First-principles data

- Al39Ti19Sc2 (011) [Pmmm, orthorhombic]: DFT (r2SCAN) surface formation energy 1.89 J m-2
- AlNiO2 (111) [C2/m, monoclinic]: DFT (r2SCAN) surface formation energy 1.10 J m-2
- Pd3Y7 (30-31) [P6_3mc, hexagonal]: DFT (r2SCAN) surface formation energy 1.09 J m-2
- Cs2InAlF6 [Fm-3m], (110) surface: r2SCAN+rVV10 surface formation energy 0.38 J m-2
- Zn4CuBa4Cs2Ge4Si25 (001) [I-4, tetragonal]: DFT (r2SCAN) surface formation energy 0.92 J m-2
- Rb7Ce4GdS12 [P2/m], (10-1) surface: DFT (r2SCAN) surface formation energy 0.35 J m-2
- PbBaSi3O9 (10-12) [P-6c2, hexagonal]: DFT (r2SCAN) (remark: may be polar) surface formation energy 1.16 J m-2
- Ti2C (dititanium carbide) [R-3m, rhombohedral], (10-14)-oriented surface: DFT (r2SCAN) surface formation energy 2.04 J m-2
- PdZn15Te15 (010) [Pmn2_1, orthorhombic]: DFT (r2SCAN) surface formation energy 0.26 J m-2
- OsW2N (0001) [P-6m2, hexagonal]: DFT (PBEsol) surface formation energy 2.80 J m-2
- thenardite-type silver sulphate (101): r2SCAN+rVV10 surface formation energy 0.50 J m-2
- Al4PtRu3 (112) [Pmmm, orthorhombic]: DFT (r2SCAN) surface formation energy 2.32 J m-2
- Mo2Al3Bi3Se13 (0001) [P312, trigonal]: r2SCAN+rVV10 surface formation energy 0.12 J m-2
- Th2GaN2 (102) [P4/nmm, tetragonal]: DFT (LDA) surface formation energy 1.38 J m-2
- SiTe2 (silicon ditelluride) [Fdd2, orthorhombic], (111)-oriented surface: r2SCAN+rVV10 surface formation energy 0.25 J m-2
- CoMn2V4Si (01-18) [R-3m, rhombohedral]: DFT (r2SCAN) surface formation energy 2.12 J m-2